Computed values

crystal  case  method  remark  result
SiO₂ (amorphous, 4.1 surface OH per nm²)  C atom (in C8H18MoN2; bonded to 3 H and C; one of 6 alike) of the adsorbed product of the step O-H* + O-Mo(NtBu)2(NMe2)* → (O)2Mo(NtBu)2* + HNMe2 (earlier: Mo(NtBu)2(NMe2)2 binds at O-H and loses NMe2 as HNMe2), adsorption density 0.69 nm⁻²  PBEsol ΔSCF on r2SCAN+rVV10 geometries  not checked against measurements; one small patch, and a learned potential made the glass; the surface is metastable, as it has a lower form; the product may have lower forms  core-level C 1s binding-energy shift (relative to C bonded to 3 H and C in gaseous Mo(NtBu)2(NMe2)2) 0.06 eV
clean Ru(0001) surface  C atom (bonded to H, C and S, and to Ru of the surface; one of 2 alike) of intact adsorbed thiophene, adsorption density 0.99 nm⁻²  PBEsol ΔSCF on r2SCAN+rVV10 geometries  not checked against measurements; at best metastable, as a reacted form is lower  core-level C 1s binding-energy shift (relative to C bonded to H, C and S in gaseous thiophene, after adding the adsorbate-free surface's work function) -1.08 eV
hydroxyl-covered monoclinic HfO₂(1̄11) with OH densities of 2.3 nm⁻² (terminal) and 2.3 nm⁻² (bridging)  C atom (in C6H16HfN2; bonded to 2 H, N and C; C-N 1.49 Å, C-C 1.53 Å) of the adsorbed product of the step O-H* + O-Hf(NEtMe)3* → (O)2Hf(NEtMe)2* + HNEtMe (earlier: Hf(NEtMe)4 binds at O-H and loses NEtMe as HNEtMe), adsorption density 0.76 nm⁻²  HSE06 ΔSCF on r2SCAN+rVV10 geometries  not checked against measurements; the product may have lower forms  C 1s core-level shift with respect to C bound to 2 H, N and C in gaseous TEMAH -0.89 eV
Si(100)-(2×1), with one OH and one H on each dimer, and every OH on the same side of the row  C atom (bonded to 3 H and Al; one of 2 alike) of intact adsorbed AlMe2Cl, coverage 0.85 per nm²  r2SCAN ΔSCF on r2SCAN+rVV10 geometries  not checked against measurements  ΔBE(C 1s) vs. C bonded to 3 H and Al in AlMe2Cl(g) -2.04 eV; initial-state part of the C 1s shift (relative to C bonded to 3 H and Al in gaseous AlMe2Cl) -1.00 eV; final-state (screening) part of the C 1s shift (relative to C bonded to 3 H and Al in gaseous AlMe2Cl) -1.04 eV